Simulation summary

We ran RPBE//r²SCAN+rVV10 on the reaction Cl(g) → Cl(surface) on Cu(110) surface carrying 2.8 adsorbed chlorine atoms per nm², with no termination before adsorption (0.72 nm² cell) (remark: r2SCAN+rVV10 missed its lab check) and found that its mean ΔE_rxn from zero up to this coverage is -3.13 eV.
When the reaction OH(surface) + HF(g) → F(surface) + H2O(g) on amorphous HfO2 with 6.7 × 10¹⁴ OH cm⁻² originally, after conversion of 3.3 × 10¹⁴ cm⁻² of them to F (1.20 nm² cell) is calculated with RPA@PBEsol//r²SCAN+rVV10 (remark: not checked against measurements; a rebuilt layer, which a real surface needn't reach; one patch of a glass that a learned potential made), the mean ΔE_rxn from zero up to this coverage is -0.50 eV.
We ran rev-vdW-DF2//r²SCAN+rVV10 on the reaction H(g) → H(surface) on initially bare NiSi(010) surface (Pnma, shortest axis b) at an adsorbed H coverage of 10.6 nm⁻² (1.13 nm² cell) (remark: not checked against measurements; a rebuilt layer, which a real surface needn't reach; the starting surface has a lower form) and found that its mean ΔE_rxn from zero up to this coverage is -2.77 eV.
When the reaction 1/2 S2(g) → S(surface) on Al(111) surface carrying 4.8 adsorbed sulfur atoms per nm², with no termination before adsorption (0.83 nm² cell) is calculated with r²SCAN+rVV10 (remark: this method missed its lab check), the mean ΔE_rxn from zero up to this coverage is -2.64 eV and the average reaction energy from 3.6 per nm² to this coverage is -2.28 eV.